Q: What does r2SCAN+rVV10//rev-vdW-DF2 give for the reaction Rh(acac)(cod)* → Rh(cyclo[CH2CH2CHCHCH2CHCHCH])(acac)* + H* on Rh(211) precovered with 7.9 NH per nm² (1.78 nm² cell, acac: acetylacetonate, cod: 1,5-cyclooctadiene) (remark: the same calculation in rev-vdW-DF2 missed its lab check on clean surfaces' barriers; the surface itself rearranges; any barrier to entering the layer is left out; the slab's lower magnetic state isn't used)?
A: The energy of the transition state relative to the gas-phase reactant is -0.30 eV.

Q: What does LDA give for polar orthorhombic HfO$_2$ (space group Pca2_1) with 3.12% of the cations replaced by Sc and 1.56% of the anions replaced by H (zero external stress, one special quasi-random Hf$_{31}$ScO$_{63}$H cell, domain-wall-free switching with interchange of the spacer and polar layers) (remark: not checked against measurements)?
A: The energy of the reversed state relative to the start, with the dopants left in place is 9.6 meV per formula unit and the spontaneous polarization (half the charge switched along c) is 56.1 μC/cm².

Q: What does transition-state theory with Eckart tunneling on PW6B95-D3(BJ)//ωB97X-D3(BJ) give for the gas-phase protolysis WH2Cp2 + CH3SH → WH(CH3S)Cp2 + H2 (remark: the same calculation in ωB97M-V missed its lab check on rates)?
A: The log10 of the rate constant in cm³ molecule⁻¹ s⁻¹ (100 °C, high-pressure limit) is -41.2, the log10 of the rate constant in cm³ molecule⁻¹ s⁻¹ (200 °C, high-pressure limit) is -35.4, the log10 of the rate constant in cm³ molecule⁻¹ s⁻¹ (300 °C, high-pressure limit) is -31.6 and the log10 of the rate constant in cm³ molecule⁻¹ s⁻¹ (400 °C, high-pressure limit) is -28.9.

Task: estimate the r2SCAN molecular dynamics result for one impact of a neutral 35 eV Ar atom on β-Si$_3$N$_4$(0001), bare and reconstructed (normal incidence, aimed 0.1 Å from the highest atom (N), path passing 0.10 Å from N at the top and 1.47 Å from Si 0.6 Å below the top, slab at 0 K, depth below the host's highest atom (negative above)) (remark: one trajectory, not a mean).
Answer: kinetic energy of the projectile (at 1 fs) 35.00 eV, kinetic energy of the projectile (at 6 fs) 34.77 eV, kinetic energy of the projectile (at 11 fs) 32.87 eV, kinetic energy of the projectile (at 16.1 fs) 24.81 eV, kinetic energy of the projectile (at 17.2 fs) 22.46 eV and kinetic energy of the projectile (at 23.2 fs) 13.38 eV

Task: estimate the HSE06 ΔSCF on r2SCAN+rVV10 geometries result for a C atom (bonded to 2 H and 2 F) of intact adsorbed CH2F2 on bare (0001) surface of α-Al$_2$O$_3$ (adsorbate coverage of 0.73 per nm²) (remark: not checked against measurements; less sure, as electrons probably drifted into a level that the hole pulls down).
Answer: core-level C 1s binding-energy shift (relative to C bonded to 2 H and 2 F in gaseous CH2F2) -0.53 eV

Q: What does r2SCAN+rVV10 give for an antiparallel-stacked MgI$_2$ bilayer (interlayer sliding, AbC AcB → AbC BaC) (registry given bottom first, anions in caps) (remark: not checked against measurements)?
A: The change in the electrostatic potential step (vacuum above minus below) is -8.0 mV, the switchable 2D polarization (half the magnitude of the change in the vertical dipole per area) is 0.036 pC/m, the interlayer binding energy is 10.97 meV/Å², the sliding barrier is 13.40 meV per unit cell, the sliding barrier per area is 0.897 meV/Å² and the peak interlayer shear stress is 188 MPa.

Q: What does DD-PBE0 on HSE06 geometries give for the C$_{\mathrm{N}}$–Be$_{\mathrm{B}}$ pair in BN (boron nitride) (F$\bar{4}$3m, no. 216) (charge -1, spin 1/2, about C3v symmetry, nucleus: B with 4 N at 1.55 to 1.57 Å, 3.83 Å from the atom with the most spin, mean of 3 alike)?
A: The isotropic ¹¹B hyperfine coupling a is 3.31 MHz, the axial ¹¹B hyperfine coupling b (A∥ = a + 2b) is 1.00 MHz, the quadrupole coupling eQVzz/h of ¹¹B is -0.18 MHz and the net spin on the atom (in its Voronoi cell) is 0.005 electrons.

Task: estimate the transition-state theory on HSE06-D3(BJ)//r2SCAN+rVV10 result for the reaction Mg(C5H5)2(g) → MgC5H5* + C5H5* (dissociative adsorption; MgC5H5 goes to the N atom and C5H5 to the In atom) at two top atoms that face each other across a trough (bare In and bare N) on bare InN(11$\bar{2}$0) surface (lateral cell area of 1.40 nm²) (remark: r2SCAN+rVV10 missed its lab check on barriers; a higher saddle may lie on the way; a lower path may exist; the saddle may be that of another motion).
Answer: log10 of the rate constant of crossing the barrier in s⁻¹ (from the adsorbed state, 400 °C) 2.3, log10 of the rate constant of crossing the barrier in s⁻¹ (from the adsorbed state, 550 °C) 4.2 and log10 of the rate constant of crossing the barrier in s⁻¹ (from the adsorbed state, 700 °C) 5.6

Q: What does r2SCAN+rVV10 give for polar orthorhombic (space group No. 29) Hf$_{0.5}$Zr$_{0.5}$O$_2$ with Mg on 3.12% of cation sites, compensating V_O on 1.56% and uncompensated V_O on 1.56% of O sites (cell relaxed to zero stress, single Zr$_{16}$Hf$_{15}$MgO$_{62}$ SQS, all units switched together through Pbcm, oxygen penetrating the cation planes)?
A: The mean travel of the anions relative to the cations is 0.714 Å and the effective charge of an anion over its travel is -2.00 e.

Q: What does PBEsol on HSE06 geometries give for the N$_{\mathrm{i}}$–P$_{\mathrm{N}}$ pair in GaN (gallium(III) nitride) (charge 0, spin 1/2, about Cs symmetry, nucleus: P with 1 N at 1.61 Å and 4 Ga at 2.17 to 2.67 Å, part of the defect and with the most spin) (remark: the isotropic part lacks core polarization; in a test radical the isotropic part was over 25% off the all-electron value)?
A: The isotropic ³¹P hyperfine coupling a is 121 MHz and the axial ³¹P hyperfine coupling b (A∥ = a + 2b) is 200 MHz.

Q: What does LAK on r2SCAN geometries give for a Zn atom (bonded to 4 O at 1.95 to 2.00 Å) in a-GaZnO (Ga:Zn = 1:5) (sample 7, generated by quenching, no defect introduced) (remark: such values missed their lab check; a learned potential made the glass)?
A: The quadrupole coupling C_Q of ⁶⁷Zn is -16.1 MHz.

Q: What does HSE06 ΔSCF on r2SCAN+rVV10 geometries give for a C atom (bonded to 2 H, C and P) of intact adsorbed BuPO3H2 on OH-terminated m-ZrO$_2$($\bar{1}$11) (4.5 bridging OH nm⁻²) (adsorbate coverage of 0.75 per nm²) (remark: not checked against measurements; at best metastable, as a reacted form is lower)?
A: The core-level C 1s binding-energy shift (relative to C bonded to 2 H, C and P in gaseous BuPO3H2) is -0.83 eV.

Task: estimate the r2SCAN on HSE06 geometries result for the point defect S$_{\mathrm{O}}$ in tetragonal rutile stannic oxide (charge +1, spin 1/2, about C2v symmetry, nucleus: Sn with 6 O at 2.04 to 2.08 Å, 4.85 Å from the atom with the most spin, mean of 4 alike) (remark: this charge is never the stable one; the isotropic part lacks core polarization).
Answer: isotropic ¹¹⁹Sn hyperfine coupling a 16.7 MHz and axial ¹¹⁹Sn hyperfine coupling b (A∥ = a + 2b) -1.31 MHz

Task: estimate the ωB97M-V//r2SCAN+rVV10 result for the reaction AsH2C(CH3)3(g) + CH3* → AsHC(CH3)3* + CH4(g) (exchange with a surface group; the molecule's H atom bonds to the surface group's C atom, and the rest of the molecule stays on the surface) at a surface Al atom on otherwise bare AlAs(110) (co-adsorbed H on an adjacent As, slab supercell with 1.36 nm² surface area per side) (remark: not checked against measurements).
Answer: activation barrier (from the adsorbed state) 1.37 eV, transition-state energy (relative to the separated reactants) 0.04 eV and reverse barrier (from the adsorbed products) 1.07 eV

Q: What does binary-encounter-Bethe (BEB) theory on G0W0 levels//ωB97X-D3(BJ) give for gaseous GeH(OH)3 (name: trihydroxygermane) (remark: not checked against measurements)?
A: The total electron-impact ionization cross section at 100 eV is 9.19 Å², the total electron-impact ionization cross section at 200 eV is 7.71 Å², the total electron-impact ionization cross section at 500 eV is 4.73 Å² and the total electron-impact ionization cross section at 1000 eV is 2.91 Å².

Q: What does r2SCAN give for O_i near the o-Hf$_{0.5}$Zr$_{0.5}$O$_2$(100)/a-SiO$_2$ interface (3.0 Å into the orthorhombic Hf0.5Zr0.5O2 from interface 2, bonded to 1 Hf + 2 Zr at charge +1, bonded to 1 Hf + 2 Zr at charge -2) (remark: one site in one model; a metastable level in HSE06; the defect moves or rebonds away from this site; its depth differs with its charge; the same calculation in HSE06 missed its lab check)?
A: The transition level above valence band of orthorhombic Hf0.5Zr0.5O2 (0/-1) is 2.06 eV and the transition level above valence band of orthorhombic Hf0.5Zr0.5O2 (-1/-2) is 1.10 eV.

Q: What does RPBE give for a single Sb adatom at a B step (with a triangular microfacet) of Al(111) (remark: not checked against measurements)?
A: The adsorption energy at the step's foot, from the free atom (negative if bound) is -2.990 eV.

Q: What does r2SCAN give for a Zn atom (bonded to 4 O; 3.52 Å from the defect) at interstitial H (charge +1; as a hydroxyl; nearest metals Zn at 2.4 Å, Zn at 2.5 Å, Zn at 2.5 Å, Zn at 2.6 Å and In at 2.7 Å) in a-InZnO (In:Zn = 1:5) (remark: not checked against measurements; a learned potential made the glass; without the cell's charged background, about 0.2 eV higher per unit of positive charge; with the core hole its sign may differ)?
A: The initial-state Zn 1s binding-energy shift (relative to its element's mean in the defect-free film) is 0.04 eV and the initial-state Zn 1s binding-energy shift (relative to the same atom without the defect) is -0.07 eV.

Task: estimate the RPBE on rescaled r2SCAN geometries result for an isolated 0.85 nm thick (11$\bar{2}$0) slab of Al$_3$Ir (P6$_3$/mmc, no. 194) (4-atomic-layer-thick film) (remark: this method missed its lab check on elements' work functions).
Answer: work function 4.47 eV

Q: What does DD-PBE0 on r2SCAN geometries give for La interstitial in a-MgAl$_2$O$_4$ (charge state +3, averaged over cells) (remark: not checked against measurements; a learned potential made the glass; a lower path may be missing)?
A: The barrier to migrate 10 Å from its lowest site is 4.38 eV.

Task: estimate the r2SCAN on r2SCAN+rVV10 geometries result for the reaction Ge-S + HCl → Ge-Cl + H-S of one molecule with one Ge-S bond in GeS$_2$ (amorphous) (single reaction site picked for a low TS: breaking bond 2.35 Å, first shell of attacked Ge 2 S, first shell of leaving S 2 Ge, angle at leaving atom 83°) (remark: barely checked against measurements; a learned potential made the glass; probably about 0.2 eV too low, to judge by coupled cluster on molecules; next to no barrier is left with zero-point energy; the attacked bond doesn't fully break).
Answer: activation barrier (from the molecule's lowest state beside the bond) 0.05 eV

Q: What does r2SCAN+rVV10 give for W on Al's site in Al4Sb3As (P-43m) (an ordered alloy) (remark: the spin is unsure)?
A: The unpaired electrons (charge +1) is 2, the unpaired electrons (charge 0) is 3, the local moment on the W atom (charge +1, in its PAW sphere) is 1.72 μB and the local moment on the W atom (charge 0, in its PAW sphere) is 2.26 μB.

Task: estimate the DD-r2SCAN result for the N$_{\mathrm{i}}$–S$_{\mathrm{C}}$ pair in 4H-silicon carbide (P6$_3$mc, no. 186) (h configuration on the C sublattice, M(q = 0) = 1 μ_B, M(q = -1) = 0 μ_B, with the q = -1 state metastable) (remark: one charge is never the lowest (negative U); such values missed their lab check).
Answer: relaxation energy (charge 0, from the geometry of charge -1) 0.46 eV, Huang Rhys factor (charge 0, from the geometry of charge -1) 7.4, effective phonon energy (charge 0, along the 0/-1 configuration coordinate) 55 meV, relaxation energy (charge -1, from the geometry of charge 0) 0.26 eV, Huang Rhys factor (charge -1, from the geometry of charge 0) 4.3 and effective phonon energy (charge -1, along the 0/-1 configuration coordinate) 49 meV

Q: What does transition-state theory on PBEsol with r2SCAN+rVV10's prefactor give for an individual Na atom on the (111) surface of Pt (remark: the same calculation in r2SCAN+rVV10 missed its lab check on barriers; only a scale, as the barrier is under 3 kT)?
A: The rate per path of hopping in the easiest direction (25 °C) is 4.9e+11 s⁻¹, the rate per path of hopping in the easiest direction (100 °C) is 6e+11 s⁻¹, the rate per path of hopping in the easiest direction (250 °C) is 7.6e+11 s⁻¹ and the rate per path of hopping in the easiest direction (400 °C) is 8.7e+11 s⁻¹.